Computed values

Mg2Ge3ZnS6 (P2/m, No. 10), on the lattice of Mg2Cd3ZnS6 by r2SCAN+D3(BJ) => computed band-gap energy 0.00 eV
InGa4AlN6 (P3), -1% uniaxial strain along [0001] by HSE06 => computed band-gap energy 3.05 eV
Al2CS (P-4m2) by HSE06 => computed band-gap energy 1.18 eV
Ge4SSe2Te (Pm), +3% shear strain between [010] and [100] by HSE06 => computed band-gap energy 0.96 eV
Hf2IrRhPd2Ga2 (P-4m2, No. 115) by r²SCAN => computed band-gap energy 0.00 eV
Co6CuNi5 (Immm, No. 71) by PBEsol => computed band-gap energy 0.00 eV
Ca2ScAgS4 (P2/m, No. 10), -1.2% uniaxial strain along [100] by HSE06 => computed band-gap energy 1.67 eV
trirutile Li2TiF6, at 3 GPa by M08-HX => computed band-gap energy 10.82 eV
Ta3PtS4Te4 (R3m, No. 160) by BEEF-vdW => computed band-gap energy 0.00 eV
MoRu2Al6 (Fmmm, No. 69) by MS0 => computed band-gap energy 0.00 eV
Zr2TaCu3 (P4/mmm) by optPBE-vdW => computed band-gap energy 0.00 eV
Au4S3 (I41/amd, No. 141) by HSE06 => computed band-gap energy 0.00 eV
ordered Ba0.75Sr0.25PdTe (C2, No. 5), +0.75% biaxial strain in the (010) plane by HSE06 => computed band-gap energy 0.81 eV
ZrMo2Se4Te2 (Cm, No. 8), +3% biaxial strain in the (010) plane by LDA => computed band-gap energy 0.00 eV
ReMo2PtTe8 (P2/m, No. 10) by LDA => computed band-gap energy 0.00 eV
Sr2TaNO3 (Immm, No. 71), at 4 GPa by M11 => computed band-gap energy 7.05 eV
C3H12InN (R3m, No. 160) by HSE06+D3 => computed band-gap energy 5.98 eV
Hf5W2 (R-3m, No. 166) by r2SCAN+D3(BJ)-ATM+SOC => computed band-gap energy 0.00 eV
C6H12O2 (P-1, No. 2) by HSE06+D3(BJ) => computed band-gap energy 7.24 eV
ordered HgS0.125Se0.875 (P3m1, No. 156) by SCAN => computed band-gap energy 0.00 eV
Ca2ZrO4 (I4/mmm, No. 139) by DSH => computed band-gap energy 5.92 eV
ordered CdTe0.375Se0.625 (Cm, No. 8) by HSE06 => computed band-gap energy 1.22 eV
C14H8Hg2I4S6 (P-1), +2.25% biaxial strain in the (001) plane by r2SCAN+D3(BJ) => computed band-gap energy 1.98 eV
COSe (R3m, No. 160), at 4 GPa by HISS => computed band-gap energy 4.81 eV